- MgHgZn₂S₄ (P3m1, #156), neutral missing Hg atom (v_{Hg}), relative to the pure elements, supercell of 32 atoms: GGA-PBE E_form 2.33 eV